Calculated properties

Formula  Symmetry  Case  Theory  Remark  Result
pristine Cu(111)  -  reaction [C5H7O2]* + HfCp2Cl2 → Cl* + [C5H7O2]Hf(C5H5)2Cl* (HfCp2Cl2 = dichlorobis(cyclopentadienyl)hafnium) at a full inhibitor layer of acetylacetone (enol) (bound by Hacac → C5H7O2* + ½ H2; 2.7 per nm²), 1.48 nm² cell  rev-vdW-DF2//r2SCAN+rVV10  not checked against measurements; a higher saddle may lie on the way; an unconfirmed saddle  E_TS relative to the separated reactants 0.21 eV; energy barrier with respect to the adsorbed state 0.88 eV
InGaZnO₄ with an amorphous structure  -  In atom (bonded to 6 O; to 5 O without the defect; 3.97 Å from the defect) at interstitial H (charge +1; as a hydroxyl; nearest metals In at 2.3 Å, Ga at 2.4 Å, In at 2.5 Å, Ga at 2.6 Å and Ga at 2.9 Å)  HSE06 on r2SCAN geometries  such values missed their lab check, which had only other elements; a learned potential made the glass; the sign means little, as η is near 1  nuclear quadrupole interaction constant C_Q(¹¹⁵In) 271 MHz
amorphous HfO2 with 6.7 OH per nm²  -  methoxo(methyl)bis(methylcyclopentadienyl)hafnium adsorbed on a full inhibitor layer of butylphosphonic acid (bound by BuPO3H2 + OH* → PC4H10O3* + H2O; 3.3 per nm²), 1.19 nm² cell  optB88-vdW//r2SCAN+rVV10  not checked against measurements; one patch of a glass that a learned potential made  adsorption energy for molecular (undissociated) adsorption, negative if favorable -1.18 eV
amorphous In-Ga-Zn oxide (In:Ga:Zn = 4:2:3)  -  O atom (bonded to 2 In and 2 Zn; 3.36 Å from the defect) at interstitial H (charge -1; as H on metal; nearest metals Zn at 1.7 Å, In at 2.0 Å, Zn at 2.4 Å, Ga at 3.2 Å and In at 3.2 Å)  r2SCAN meta-GGA  not checked against measurements; a learned potential made the glass; usually not the lowest form at this charge; without the cell's charged background, about 0.2 eV higher per unit of positive charge; with the core hole its sign may differ  O 1s binding energy shift in the initial-state approximation, relative to the O mean in the pristine film 0.26 eV; initial-state chemical shift of the O 1s XPS binding energy from the same atom's defect-free value 0.00 eV
a-SiO₂ with an OH site density of 4.1 sites/nm²  -  full inhibitor layer of benzaldehyde (bound by benzaldehyde + H* → C7H7O*), 1.45 nm² cell, 3.4 molecules per nm²  r2SCAN+rVV10  this method missed its lab check on layers' densities and losses; one patch of a glass that a learned potential made; the slab has a lower form; this layer may not form  mean ΔE_r per molecule -0.63 eV; reaction energy for re-adsorption of the most weakly bound molecule -0.51 eV
atomic W adsorbed on W(110)  -  -  rev-vdW-DF2  this method missed its lab check  formation energy relative to W(s) 1.30 eV
carbon  Fd3̄m  glide on (111) with slip vector 1/2[11̄0], in the shuffle set  LDA on r2SCAN geometries  not checked against measurements  γ_usf, relaxed parallel as well as perpendicular to the slip plane 9216 mJ/m²
single Zr atom on freestanding graphene containing a 21.8° tilt grain boundary composed of 5-7 rings  -  at the transition state for passing through  r2SCAN+rVV10  the spin state depends on the k-mesh  Zr magnetic moment (Hirshfeld) 0.04 μB; total magnetic moment 1.05 μB
decomposition of surface-bound CHCCHCO to surface-bound CHCCHC and oxygen adatom on Rh(111)  -  -  optB88-vdW//rev-vdW-DF2  the same calculation in rev-vdW-DF2 missed its lab check  forward activation barrier from the adsorbed reactant 1.71 eV; apparent activation energy relative to the gas-phase reactant -2.19 eV
AlMe2Cl adsorbed on Si(100)-(2×1), with one NH2 and one H on each dimer, and every NH2 on the same side of the row  -  coverage 0.85 per nm², intact  HSE06-D3//r2SCAN+rVV10  not checked against measurements  energy of adsorption from one-half of an isolated [(CH3)2AlCl]2 molecule -1.01 eV
the MnP-type NiSi(010) / 3.5 N atoms per nm² / MnP-type NiSi(010) junction  -  listed from the bottom up, close-packed rows parallel  LAK + Landauer transport  the same calculation in r2SCAN missed its lab check on sharp joins of pure metals; an idealized interface  RA product 1.33 fΩ m²; electron reflection coefficient R (mean) 42.4 %; area-normalized Landauer conductance 0.3193 ×10¹⁵ S/m²
reaction CHC* → CH* + C* on Si-terminated TiSi(210) (axes b < c < a)  -  -  harmonic transition-state theory on RPBE//rev-vdW-DF2  the surface itself rearranges  log10 of the forward rate constant in s⁻¹ at 200 °C 1.2; log10 of the forward rate constant in s⁻¹ at 300 °C 3.4; log10 of the forward rate constant in s⁻¹ at 400 °C 4.9; log10 of the reverse rate coefficient in s⁻¹ per surface site at 300 °C, for unit coverages of the reacting species 8.6
F in place of O at the 180° domain wall on (010) in polar orthorhombic (Pca21) HfO2  -  with the tetragonal pattern kept and the polar layers in register, charge +1, defect at (0.25, 0.25, 0.25) of the non-polar parent's cell, 4-fold O site, one defect per 53 Å² of wall, wall moving with oxygen staying in its cation tetrahedron  LDA on r2SCAN+rVV10 geometries  not checked against measurements  total barrier to moving the same area of domain wall with no defect present 0.191 eV
α-aluminium oxide  -  substitutional chromium on the aluminum site (Cr_Al), net spin 2 μB at charge +1 and 3 μB at charge 0  DD-r2SCAN  -  charge-state transition level (1+/0) referenced to the VBM 1.94 eV; charge-state transition level (1+/0) under the CBM 8.21 eV
pre-reactive complex in the gas-phase reaction of TiCl₄ with HN(CH₃)₂ forming Ti(N(CH₃)₂)Cl₃ and HCl  -  singlet  ωB97X-D3(BJ)  -  length of the Ti–Cl bond that is cleaved in the reaction 2.20 Å; Mayer bond order of the Ti–Cl bond broken in the reaction 1.10; length of the H–N bond that is cleaved in the reaction 1.02 Å; Mayer bond order of the H–N bond broken in the reaction 0.94; Ti-N bond distance (bond that forms during the reaction) 2.30 Å; Ti-N Mayer bond order (bond formed by the reaction) 0.42
gas-phase reaction Hf(MeCp)I3 → Hf(MeCp)I2 + I  -  -  a collision-limit estimate on PBE0-D3(BJ)  not checked against measurements  upper limit of log10 k∞ (k∞ in s⁻¹) at 200 °C -19.8; upper limit of log10 k∞ (k∞ in s⁻¹) at 300 °C -13.3; upper limit of log10 k∞ (k∞ in s⁻¹) at 400 °C -8.8
Si(001)-(2×1):Cl with a single C atom directly beneath the reaction site  -  reaction SiCl2(g) + Cl* → SiCl3* (insertion in a surface bond) at a surface Si atom, 2.36 nm² cell  transition-state theory on r2SCAN+rVV10  not checked against measurements  common logarithm of the rate constant in s⁻¹ for the adsorbed reactant to cross the barrier at 800 °C 10.0
α-quartz germanium oxide  -  substitutional boron on the germanium site (B_Ge), charge 0, spin 1/2, about C1 symmetry  PBEsol on HSE06 geometries  -  sum of B atomic spin populations 0.00 electrons; sum of Ge atomic spin populations -0.01 electrons; sum of O atomic spin populations 1.01 electrons
scandium-doped wurtzite GaN (33.3% of cation sites)  -  (0001) film at -2% biaxial strain, one quasi-random Ga32Sc16N48 cell  DFT (PBEsol)  not checked against measurements  cell parameter a 3.233 Å; c-axis lattice constant 5.299 Å
reaction of the silicon oxynitride model cluster Si(NH₂)₂(OH)-OSiH₃ with aqueous HF₂⁻ to break the Si–O bond  -  3 further explicit waters, etchant at 1 mol/L, associative path  PBE0-D3(BJ)/SMD//B3LYP-D4  this method missed its lab check  relative free energy ΔG of the adduct INT3 at 25 °C with the separated reactants as reference -28.3 kJ mol⁻¹; Gibbs free energy change at 25 °C on going from the separated reactants to transition state 4 (breaking of the Si-O bond) 37.5 kJ mol⁻¹; relative Gibbs energy of the post-reaction complex (25 °C, separated reactants as zero) -27.0 kJ mol⁻¹
the reaction MoHCp(CO)3(g) → Mo(s) + 1/2 C2H4(g) + 2 C2H2(g) + 3 CO(g)  -  -  optB88-vdW//rev-vdW-DF2  this method missed its lab check, putting depositions too far uphill  ΔE_elec of reaction 6.86 eV; reaction free energy at 200 °C with each gas at 1 bar 3.23 eV; reaction free energy at 300 °C with each gas at 1 bar 2.53 eV; reaction free energy at 400 °C with each gas at 1 bar 1.84 eV
zinc blende GaN with Lu on 4.17% of the cation sites  -  stress-free, one quasi-random Ga46Lu2N48 cell  r2SCAN+rVV10  not checked against measurements  relative energy (wurtzite phase = 0) 18.8 meV per formula unit
wurtzite AlN co-doped with Mg (8.33% of cation sites) and Si (8.33% of cation sites)  -  (0001) film at -2% biaxial strain, one quasi-random Al40Mg4Si4N48 cell  DFT (PBEsol)  the same calculation in r2SCAN+rVV10 missed its lab check  ε_∞,⊥ 4.52; extraordinary component of the high-frequency dielectric tensor, E ∥ c 4.82
solid Ge3NH9 (SMILES [GeH3][N]([GeH3])[GeH3])  -  molecular crystal, space group P-1, 2 formula units per primitive cell, hypothetical packing copied from the Si analogue  r2SCAN+rVV10//rev-vdW-DF2  the same calculation in rev-vdW-DF2 missed its lab check on differences between like compounds; melting and decomposition are ignored  decimal logarithm of the saturated vapour pressure in Pa at -125 °C -4.4; decimal logarithm of the saturated vapour pressure in Pa at -75 °C 0.5; decimal logarithm of the saturated vapour pressure in Pa at -25 °C 3.4; decimal logarithm of the saturated vapour pressure in Pa at 25 °C 5.3; temperature at which the vapour pressure of the solid reaches 1 Torr 223 K
Ta_Ni substitution at the Σ3 (112)[11̄0] STGB in CsCl-type NiAl  -  1.24 solute atoms per nm²  RPBE  not checked against measurements  segregation energy at the most favourable site relative to the corresponding bulk NiAl site, negative if bound -0.82 eV
amorphous multicomponent oxide with In, Ga and Zn cations in a mole ratio of 4:1:1  -  In atom (bonded to 5 O and 1 H; to 5 O without the defect; 2.23 Å from the defect) at an O vacancy holding one H (charge -1; as H on metal; the missing O was bonded to 4 In; nearest metals In at 1.8 Å, In at 2.0 Å, In at 2.6 Å, In at 2.8 Å and In at 3.4 Å)  r2SCAN meta-GGA  such values missed their lab check, which had only other elements; a learned potential made the glass; it may ionize in a larger cell; metals trap two of the electrons, and in HSE06 such forms are almost never as stable as charge +1  nuclear quadrupole interaction constant C_Q(¹¹⁵In) -208 MHz; electric field gradient asymmetry parameter 0.79
Cu substituting for one Zr atom at a depth of 4.3 Å in Si-terminated ZrSi₂(021)  -  axes c < a < b, Cu relaxes off the site  rev-vdW-DF2  this method missed its lab check on pure metals  substitutional energy of Cu at the Zr site (μ_Cu and μ_Zr from the pure solids) 4.13 eV; segregation energy ΔE_seg referenced to a like site 4.6 Å beneath the surface (negative values favour this site) 0.25 eV
scandium- and tantalum-doped TiO₂ anatase (2 Sc and 2 Ta in place of titanium in 8 formula units)  -  lowest arrangement found, stress-free, space group P-1, the ideal anatase cell's axes a ≤ b, single domain at 0 K and fixed strain  DFT-LDA  the same calculation in r2SCAN+rVV10 missed its lab check  mean static relative permittivity 50.9; total (electronic + ionic) dielectric constant along a 87.7; static dielectric tensor component ε_bb 47.3; zero-frequency relative permittivity for E ∥ c 17.7
short-circuited Ru(0001)/Pca2_1-Hf₀.₅Zr₀.₅O₂(111)/Ru(0001) heterostructure  -  6 cation planes thick, ordered alloy, hcp Ru strained to fit the film, abrupt single-domain model, polarization counted from cubic fluorite, with 1/4 O added for each outermost cation at its top interface, polarized away from the top interface, at the interface that the polarization points away from  r2SCAN+rVV10  not checked against measurements  height of the first electrode layer above the film's outermost cations 3.03 Å; vertical buckling in the electrode's terminating layer at the interface 0.20 Å; QTAIM charge per unit area on the closer half of the electrode 3.20 e/nm²; Bader atomic charge averaged over the film's outermost O atoms -1.19 e; maximum O–cation rumpling at the film's termination (positive for O outward) 1.96 Å
ZnO(101̄0)-supported Rh_2 (clean surface, wurtzite phase)  -  lowest form found, unreacted with the surface  rev-vdW-DF2  the same calculation in r2SCAN+rVV10 missed its lab check; rests on an intact structure that is metastable against reacting with the surface  binding energy per atom relative to isolated adatoms (positive = bound) 0.84 eV; adatom detachment energy (one atom, final state an isolated adatom) 1.68 eV; excess energy per atom relative to the bulk metal 2.73 eV; E_bind per atom, free-atom reference (positive = stable) 3.38 eV
gas-phase electron-impact dissociative ionization ReO₃H + e⁻ → H⁺ + ReO₃ + 2e⁻  -  -  PBE0-D3(BJ)//ωB97X-D3(BJ)  not checked against measurements  thermochemical reaction threshold ΔE(0 K) 17.02 eV
niobium trialuminide  I4/mmm  V_Nb–H complex, H next to 4 Al  r2SCAN meta-GGA  -  nearest H–Al separation 2.02 Å; H–vacancy distance (vacancy on the nearest ideal Nb site) 1.68 Å